First-principles data

When UAsSe (space group P4/nmm) is calculated with HSE06, the density of states within about 0.4 eV of the Fermi energy is 0.387 states/eV per atom, the near-E_F spin polarization is 67.50 % and the largest atomic spin magnetic moment is 2.358 μB. Experimentally, it has an ordered moment of 1.5 μB (ZrSiS type, for U).

We ran PBEsol on AuAgKFrTe2 (space group P-3m1) ((2+2) SL) and found that its c44 is 11.62 GPa, its Poisson's ratio from the Hill-averaged bulk and shear moduli is 0.271, its longitudinal sound velocity v_l (polycrystalline) is 2.737 km/s, its polycrystalline shear wave velocity is 1.535 km/s and its θ_D^el is 157.5 K.

When ordered Mo0.5W0.5Pt2Co (space group Amm2) ((1+1) SL) is calculated with SevenNet-l3i5 (machine-learned potential), the compression modulus is 243 GPa.

We ran optPBE-vdW on PbSnRh (space group Pba2) ((2+2) SL) and found that its density of states within about 0.4 eV of the Fermi energy is 0.452 states/eV per atom.

When ordered Mg0.5Cd0.5Te0.5Se0.5 (space group Cm) ((4+4) SL) is calculated with r²SCAN, the calculated E_g is 0.0 eV.

When CuAg (space group Cmmm) is calculated with r²SCAN (remark: doubtful: it includes the strain energy of another functional's geometry), the formation enthalpy is 0.1 eV per atom.

When FePdNi4 (space group P-3m1) (1 + 1 superlattice) is calculated with MACE-MPA-0 (machine-learned potential), the atomic volume is 12 A^3/atom.

When PtPdCoFe3 (space group P2/m) ((1+1) SL) is calculated with PBEsol, the atomic volume is 13 A^3/atom.

When VGd2AsO8 (space group Pmma) ((2+2) SL) is calculated with PBEsol (remark: doubtful), the reciprocal of the direction-averaged inverse hole effective mass is 2.307 m_0.

When Mo2AsP (space group Pmm2) (1 + 1 superlattice) is calculated with OFR2 (remark: doubtful: it includes the strain energy of another functional's geometry), the formation enthalpy is -0.5 eV per atom.

When Pb2MgCaP4 (space group P2221) ((2+2) SL) is calculated with PBEsol, the atomic volume is 28 A^3/atom.

When AuCuAgI2Br2 (space group P-4) ((2+2) SL) is calculated with WC, the density of states within about 0.4 eV of the Fermi energy is 0.710 states/eV per atom.